Simulation summary

formula, symmetry, case, method, remark, formation energy E_f [eV]
IrCuAl4, #166, "neutral hydrogen interstitial (H_i), relative to the pure elements, supercell of 24 atoms", PET-MAD-S 1.6 (machine-learned potential), -, 0.3
W2MoN3, #187, "neutral nitrogen vacancy (V_N) (next to 3 Mo and 3 W), relative to the pure elements, supercell of 24 atoms", r2SCAN+rVV10, doubtful: it includes the strain energy of another functional's geometry, 0.4
MgGeO3, #155, "neutral germanium vacancy (V_Ge), relative to the pure elements, supercell of 40 atoms", PBE, doubtful: it includes the strain energy of another functional's geometry, 9.9
Ga2CS, #160, "neutral sulfur antisite on the carbon site (S_C), relative to the pure elements, supercell of 28 atoms", MACE-MPA-0 (machine-learned potential), -, -1.6
ordered Hf0.75Zr0.25O2, #121, "neutral native hafnium interstitial (Hf_i), relative to the pure elements, supercell of 24 atoms", PBE, doubtful: it includes the strain energy of another functional's geometry, 4.1
In3Al2P3As2, #8, "neutral aluminum antisite on the indium site (Al_In) (site 1 of 3), relative to the pure elements, supercell of 30 atoms", PBE+D3(BJ), doubtful: it includes the strain energy of another functional's geometry, -0.7
LiCdPtSn, #216, "neutral tin antisite on the platinum site (Sn_Pt), relative to the pure elements, supercell of 32 atoms", r2SCAN, -, 2.8
InGaAl2N4, P-42m, "neutral N interstitial, 64-atom cell, from the pure elements", PET-OMat-S+D3(BJ) (machine-learned potential), -, 3.6
ScGe2SbTe5, #156, "neutral germanium antisite on the tellurium site (Ge_Te) (next to 6 Ge), relative to the pure elements, supercell of 36 atoms", PET-OMat-S (machine-learned potential), doubtful: it includes the strain energy of another functional's geometry, 1.3
CoNiSi4, #74, "neutral silicon vacancy (V_Si) (next to 1 Co and 3 Ni), relative to the pure elements, supercell of 24 atoms", PBE, -, 1.9
NbWAl6, #123, "neutral aluminum vacancy (V_Al) (next to 8 Al, 2 Nb and 2 W), relative to the pure elements, supercell of 32 atoms", SevenNet-0 (machine-learned potential), -, 1.2
RuPdSi4, #166, "neutral silicon antisite on the palladium site (Si_Pd), relative to the pure elements, supercell of 24 atoms", r2SCAN, doubtful: it includes the strain energy of another functional's geometry, 1.7
Ti4NbN5, #166, "neutral nitrogen vacancy (V_N) (site 1 of 3), relative to the pure elements, supercell of 40 atoms", PET-OMat-S (machine-learned potential), -, 1.9
orthorhombic SrHfO3, #62, "neutral strontium vacancy (V_Sr), relative to the pure elements, supercell of 40 atoms", SevenNet-0+D3(BJ) (machine-learned potential), -, 8.6
W3MoS2Se6, P3m1, "neutral Mo-on-W antisite (site 3 of 3), 36-atom cell, from the pure elements", PBE, doubtful: it includes the strain energy of another functional's geometry, -0.2
ZrHfO4, P-4m2, "neutral Hf-on-Zr antisite, under +1% of biaxial strain in the (001) plane, 24-atom cell, from the pure elements", SevenNet-0 (machine-learned potential), -, -0.6
MnSb2Se4, P-1, "neutral Se vacancy (site 4 of 4), 28-atom cell, from the pure elements", optB86b-vdW, not the ground state; doubtful: it includes the strain energy of another functional's geometry, 1.9
Hf4SnGeSi2O16, #115, "neutral native oxygen interstitial (O_i), relative to the pure elements, supercell of 24 atoms", RPBE, doubtful: it includes the strain energy of another functional's geometry, 1.8
Ga2NAs, #115, "neutral native nitrogen interstitial (N_i), relative to the pure elements, supercell of 32 atoms", LDA, doubtful: it includes the strain energy of another functional's geometry, 0.3
ordered Ge0.8Si0.2, #74, "neutral native silicon interstitial (Si_i), 30-atom host supercell, Si-rich regime", SevenNet-0 (machine-learned potential), -, 2.2
YSc4N5, Immm, "neutral N vacancy (site 3 of 3), 30-atom cell, from the pure elements", LDA, doubtful: it includes the strain energy of another functional's geometry, 3.8
InGaZnO4, #160, "neutral gallium vacancy (V_Ga), relative to the pure elements, supercell of 28 atoms", MACE-MPA-0 (machine-learned potential), -, 8.1
ordered In0.5Ga0.5P, #31, "neutral phosphorus antisite on the indium site (P_In), (001) biaxial strain ε = -2.25%, 32-atom cell, relative to the pure elements", r2SCAN, doubtful: it includes the strain energy of another functional's geometry, 2.6
SnSi2Ge3, #156, "neutral silicon vacancy (V_Si) (site 2 of 2), relative to the pure elements, supercell of 24 atoms", SevenNet-0 (machine-learned potential), -, 1.3
α-Ga2O3, -, "neutral gallium vacancy (V_Ga), 40-atom host supercell, O-rich regime", PBEsol, -, 4.5
Sn2Si5Ge7, #44, "neutral tin antisite on the silicon site (Sn_Si) (site 1 of 3), relative to the pure elements, supercell of 28 atoms", LDA, doubtful: it includes the strain energy of another functional's geometry, 0.0
KTaO3, Pm-3m, "neutral O vacancy, 40-atom cell, from the pure elements", MACE-MPA-0 (machine-learned potential), -, 5.4
γ-InSe, #160, "neutral selenium vacancy (V_Se) (site 1 of 2), 28-atom host supercell, Se-rich regime", LDA, -, 2.2
Al4P2AsSb, #160, "neutral arsenic antisite on the aluminum site (As_Al) (next to 4 P), relative to the pure elements, supercell of 32 atoms", PBE, -, 2.3
K2PdCl4, #123, "neutral chlorine vacancy (V_Cl), relative to the pure elements, supercell of 28 atoms", optB86b-vdW, doubtful: it includes the strain energy of another functional's geometry, 2.7
rhombohedral BiFeO3, R3c, "neutral O interstitial, 30-atom cell, from the pure elements", r2SCAN, doubtful: it includes the strain energy of another functional's geometry, 1.3
CaGa2GeTe, #186, "neutral gallium antisite on the tellurium site (Ga_Te), relative to the pure elements, supercell of 30 atoms", PBE, -, 1.6